First-principles data

| Crystal | Space group | Theory | Remark | E_mix (ref. Hf4O5 and Hf4N5, both I4/m) [meV per atom] |
|---|---|---|---|---|
| Hf4O2N3 | Cm | mBEEF | doubtful: it includes the strain energy of another functional's geometry | -138.9 |